Computed values

| formula | space group | system | theory | remark | result |
|---|---|---|---|---|---|
| BaCaSb | P4/nmm, #129 | - | MACE-MPA-0 (machine-learned potential) | - | heat of formation -0.87 eV per atom |
| SrMg2PtIn | I4mm, #107 | substitutional Ag on the In site, 1 out of 5 | PET-MAD-S 1.6 (machine-learned potential) | - | ΔE_sub 0.30 eV |
| Ti8C5 | R-3m, #166 | - | MS1 | doubtful: the average over energy may be far from the value at the Fermi level itself, and can even change the other way | density of states within about 0.4 eV of the Fermi energy 0.460 states/eV per atom |
| CdHg7S3Te5 | P1, #1 | substitutional P on the Te site (site 1 of 5), 1 out of 10 | HSE06 | - | computed energy of the lowest unoccupied state relative to the highest occupied state 0.000 eV |
| Sc2VO5 | I-4 | - | PBEsol | - | density of states within about 0.4 eV of the Fermi energy 0.275 states/eV per atom; spin polarisation of the electronic states near the Fermi level 89.48 %; max. atomic spin moment ms 0.943 μB |
| AuCu2Zn | I4/mmm | - | PET-MAD-S 1.6 (machine-learned potential) | without LO-TO splitting | highest optical phonon frequency at Γ 200 cm⁻¹ |
| Ga2NP | Pmc21, #26 | (110) facet, slab thickness = 9.1 Å | HSE06 | - | computed Eg^dir 2.342 eV |
| WRh2Co | Amm2, #38 | - | r²SCAN | - | density of states within about 0.4 eV of the Fermi energy 0.540 states/eV per atom; spin polarisation of the electronic states near the Fermi level 0.97 %; max. atomic spin moment ms 1.524 μB |
| CaZnPH | P63mc, #186 | - | PET-OMAD-S (machine-learned potential) | - | bulk elastic modulus 62 GPa |
| Si7CGe6 | R3, #146 | substitutional Ga on the Si site (site 3 of 3), 1 out of 14 | PET-OMAD-S+D3(BJ) (machine-learned potential) | - | ΔE_sub 0.24 eV |
| Sc2Ru3In | Cmmm, #65 | - | r2SCAN+D3(BJ)-ATM | - | density of states within about 0.2 eV of the Fermi energy 0.870 states/eV per atom |
| Hg3Zn2Se5 | Cm | Bi substituting for Hg (site 2 of 3), 1 in 9 | LDA | - | computed largest eigenvalue gap in the neighborhood of the Fermi level 0.210 eV; computed energy of the lowest unoccupied state relative to the highest occupied state 0.000 eV |
| Zr2Ni3 | Cmce | - | PET-OMat-S (machine-learned potential) | - | heat of formation -0.40 eV per atom |
| Hf5N4 | I4/m, #87 | (100) facet, slab thickness = 7.1 Å | PBEsol | - | WF 2.81 eV |
| Sc3Zn4Si2 | P-62m | (10-10) surface, 16.7 Å film | r2SCAN+D3(BJ)-ATM | - | E_surf 1.80 J m-2 |
| In3GaP2Sb2 | R3m | (11-20) surface, 10.8 Å film | HSE06 | - | computed energy gap 1.33 eV |